{"compound": "RuIr2Co", "system": "(100) film, about 8 Å thick ({110} on the underlying tetragonal axes), with Pt for the outermost Ru", "method": "PBEsol", "remark": "doubtful", "net moment [μB per atom]": 0.04}
{"compound": "MgZnGa", "space_group": "P-6m2", "system": "(11-20) surface, 13.0 Å film", "method": "PBEsol", "work function [eV]": 4.20}
{"compound": "VMoN₂", "space_group": "P6̄m2, no. 187", "system": "(112̄0) surface, slab thickness = 5.6 Å", "method": "HSE12s", "computed band gap [eV]": 0.00}
{"compound": "Zr₂ZnIn", "space_group": "Pmmm, no. 47", "system": "(110) surface, slab thickness = 9.9 Å", "method": "WC", "surface energy [J/m²]": 1.68}
{"compound": "SrNiCu2Ga4", "space_group": "R-3m", "system": "(10-10) surface, 4.7 Å film", "method": "HSE03", "remark": "doubtful", "density of states within about 0.2 eV of the Fermi level [states/eV per atom]": 0.318}
{"compound": "Sc₂I₃", "space_group": "C2/m, no. 12", "method": "LDA", "computed widest gap near the Fermi level [eV]": 0.297, "computed gap between filled and empty levels [eV]": 0.297}
{"compound": "ScTiCu₄GaAl", "space_group": "P4/mmm, no. 123", "system": "Sn replacing Al (Sn_Al), 1 in every 4 substituted", "method": "PET-MAD-S 1.6 (machine-learned potential)", "substitution energy [eV]": 0.78}
{"compound": "Ge₅Si", "space_group": "C2, no. 5", "system": "neutral missing Si atom (v_Si), supercell of 48 atoms", "method": "GFN1-xTB (tight binding)", "computed gap between filled and empty levels [eV]": 0.199}
{"compound": "Pb₂ZnSnTe₄", "space_group": "P4/mmm, no. 123", "method": "rMS-RPBEl", "computed band gap [eV]": 0.00}
{"compound": "In4Al3PAs6", "space_group": "R3m", "system": "neutral In interstitial, 42-atom cell", "method": "r2SCAN+D3(BJ)-ATM", "remark": "doubtful", "computed widest gap near the Fermi level [eV]": 0.526}
{"compound": "La₃Pd₂Au₃", "space_group": "Cmcm, no. 63", "system": "(010) surface, slab thickness = 10.5 Å", "method": "HISS", "density of states within about 0.2 eV of the Fermi level [states/eV per atom]": 0.620}
{"compound": "PtPdTe₂Se₂", "space_group": "Pc, no. 7", "system": "(010) surface, slab thickness = 13.0 Å", "method": "optPBE-vdW", "remark": "doubtful: it includes the strain energy of another functional's geometry", "surface energy [J/m²]": 0.36}
{"compound": "YZr₄N₄", "space_group": "I4/m, no. 87", "system": "(001) surface, slab thickness = 6.8 Å", "method": "PET-OMAD-S (machine-learned potential)", "surface energy [J/m²]": 1.48}
{"compound": "InNH₅OF₄", "space_group": "P1̄, no. 2", "system": "neutral missing H atom (v_H) (site 2 of 5), supercell of 24 atoms", "method": "GW (G₀W₀@r2SCAN)", "remark": "doubtful", "computed widest gap near the Fermi level [eV]": 5.491}
{"compound": "Sc₂BiSbO₈", "space_group": "Cmmm, no. 65", "system": "(010) surface, slab thickness = 6.9 Å", "method": "r2SCAN+D3(BJ)-ATM", "ionization potential [eV]": 7.78}
{"compound": "Sc3Hf2ZrN6", "space_group": "C2/m", "system": "(010) surface, 14.3 Å film", "method": "r2SCAN", "surface energy [J/m²]": 3.15}
{"compound": "AgCu5P", "space_group": "P4/mmm", "system": "O substituting for P, 1 in 4", "method": "HSE06", "density of states within about 0.4 eV of the Fermi level [states/eV per atom]": 0.217}
{"compound": "Zr₂TiSn₂Se₁₀", "space_group": "P3m1, no. 156", "system": "neutral Sn-on-Zr antisite defect (Sn_Zr) (site 1 of 2), 45-atom host supercell, chemical potentials taken from the elemental phases", "method": "rVV10", "defect formation energy [eV]": 3.56}
{"compound": "Mg₃IrCu₂", "space_group": "P3̄m1, no. 164", "system": "(101̄0) surface, slab thickness = 7.6 Å", "method": "TM", "remark": "doubtful: it includes the strain energy of another functional's geometry", "surface energy [J/m²]": 1.66}
{"compound": "RhCu₂In", "space_group": "P4/mmm, no. 123", "system": "Hg replacing In (Hg_In), 1 in every 8 substituted", "method": "r2SCAN", "substitution energy [eV]": 0.85}
{"compound": "Ag₂GeS₂Se", "space_group": "Cmc2₁, no. 36", "method": "PBEsol", "remark": "doubtful", "hole mass (harmonic mean over directions) [m_e]": 0.723}
{"compound": "zinc-blende ZnS", "system": "W replacing Zn (W_Zn), 1 in every 16 substituted", "method": "PET-OMat-S (machine-learned potential)", "substitution energy [eV]": 4.37}
{"compound": "Sc₂TiZnN", "space_group": "P2/m, no. 10", "system": "In replacing Zn (In_Zn), 1 in every 6 substituted", "method": "MACE-MPA-0 (machine-learned potential)", "substitution energy [eV]": -0.58}
{"compound": "Ba₂GaAl₄Si₃", "space_group": "P4̄m2, no. 115", "system": "neutral Ga-on-Si antisite defect (Ga_Si) (4-fold site), supercell of 40 atoms", "method": "r2SCAN", "remark": "doubtful", "density of states within about 0.4 eV of the Fermi level [states/eV per atom]": 0.295}